DFT results

formula & symmetry & system & functional & remark & result \\
\hline
Cs2NaTiCl6 & Fm-3m & - & LDA & doubtful: it includes the strain energy of another functional's geometry & formation energy from the elements -2.22 eV per atom \\
monoclinic BCa$_{3}$Ir$_{2}$(100) slab & C2/c & 4.5-Å-thick slab & HSE06 & doubtful: it includes the strain energy of another functional's geometry & γ$_{surf}$ 0.94 J/m2 \\
monoclinic Ge$_{2}$S$_{2}$Se$_{8}$Sn$_{3}$ & Cm & sheet, 1L & r2SCAN+D3(BJ) & - & theoretical minimum direct energy gap 0.644 eV \\
MoOCl3 & C2 & neutral O vacancy, 30-atom cell, from the pure elements & HSE06 & doubtful: it includes the strain energy of another functional's geometry & formation energy 3.08 eV \\
AsP & - & Ge on the As site in a sheet, Ge doping level: 12.5% & PBEsol & - & net spin magnetization integrated over the cell 1 Bohr magnetons; maximum spin magnetic moment on a single atom 0.189 Bohr magnetons \\
orthorhombic Co$_{2}$Ni$_{4}$PdPt$_{5}$ & Imm2 & - & EAM (force field) & - & incompressibility 217 GPa \\
Ir$_{8}$Mg & - & (110) film, thickness ≈ 12 Å, indexed as {100} in the underlying cubic cell, Ru substituted for the outermost Ir & HISS & - & DOS near E$_{F}$ (about ±0.2 eV) 0.663 states/eV per atom \\
tetragonal Ag$_{9}$Cu(110) slab & P4/m & 18.0-Å-thick slab & HISS & doubtful: it includes the strain energy of another functional's geometry & γ$_{surf}$ 1.03 J/m2 \\
monoclinic HfS$_{2}$Se$_{2}$Te$_{2}$Zr$_{2}$ & Cm & - & r²SCAN & doubtful: it includes the strain energy of another functional's geometry & formation energy from the elements -1.47 eV per atom \\
rhombohedral MgPd$_{4}$Sc$_{2}$Sn(11$\bar{2}$0) slab & R$\bar{3}$m & 6.8-Å-thick slab & HSE06 & - & DOS near E$_{F}$ (about ±0.2 eV) 0.385 states/eV per atom \\
monoclinic Bi$_{2}$NaNbO$_{6}$(010) slab & P2$_{1}$/c & 6.0-Å-thick slab & HSE06 & - & valence band maximum below the vacuum level 6.60 eV \\
orthorhombic Ga$_{2}$Ta$_{3}$Zr & Fmm2 & - & AM05 & - & DOS near E$_{F}$ (about ±0.2 eV) 0.500 states/eV per atom \\